First-principles data

TiAuAl (F-43m, #216) by DFT-LDA (remark: doubtful) -> hole eff. mass (directional harmonic avg.) 0.364 mₑ
Rb2NaAlF6 (Fm-3m, #225), with the lattice vectors of K2NaAlF6 by DFT (PBEsol) (remark: doubtful) -> hole eff. mass (directional harmonic avg.) 3.867 mₑ
Y4Se3SCl4 (Fmm2) by r²SCAN+D3(BJ) (remark: doubtful) -> hole eff. mass (directional harmonic avg.) 0.791 mₑ
Ca6ZrS8 (Fm-3m, #225) by SCAN -> hole eff. mass (directional harmonic avg.) 0.677 mₑ